First-principles data

Within RPBE + Boltzmann transport with electron-phonon scattering, cubic PZr (remark: the same calculation in r2SCAN missed its lab check) is found to have a ρ<sub>ph</sub>(295 K) of 29.3 micro-ohm cm and an electron mean free path at 295 K, ρλ/ρ<sub>ph</sub> of 3.30 nm.

Within r2SCAN + Boltzmann transport, AlZr<sub>3</sub> (Pm-3m, No. 221) (remark: this method missed its lab check) is found to have a ρ<sub>ph</sub>(295 K) of 35.9 micro-ohm cm, a ρ<sub>ph</sub>(373 K) of 46.3 micro-ohm cm and a ρ<sub>ph</sub>(673 K) of 86.3 micro-ohm cm.

Within RPBE + Boltzmann transport with electron-phonon scattering, TiBe (Pm-3m) (remark: the same calculation in r2SCAN missed its lab check) is found to have a ρ<sub>ph</sub>(295 K) of 24.1 micro-ohm cm and an electron mean free path at 295 K, ρλ/ρ<sub>ph</sub> of 13.2 nm.

Within r2SCAN + Boltzmann transport with electron-phonon scattering, rock-salt SbSn (remark: this method missed its lab check; without dispersion, so weakly bound layers or chains may lie too far apart; the phonons aren't converged) is found to have a ρ<sub>ph</sub>(295 K) of 10.6 micro-ohm cm and an electron mean free path at 295 K, ρλ/ρ<sub>ph</sub> of 9.33 nm.